Calculated properties

Compound	Case	Theory	e²qQ/h for ⁶⁹Ga [MHz]	Voronoi spin population of the atom [electrons]
hexagonal gallium(III) nitride	Li<sub>Ga</sub>-Li<sub>i</sub>, charge 0, spin 1/2, about Cs symmetry, nucleus: Ga with 4 N at 1.94 to 1.95 Å, 4.36 Å from the atom with the most spin, mean of 2 alike	r2SCAN on HSE06 geometries	3.17	0.001
beta-gallium(III) oxide	Pd<sub>Ga</sub> center, charge -1, spin 1, on the Ga site with 6 O at a mean 2.00 Å, about Cs symmetry, nucleus: Ga with 4 O at 1.79 to 1.87 Å, 3.4 Å from the atom with the most spin, mean of 2 alike	DD-PBE0 on HSE06 geometries	22.1	0.004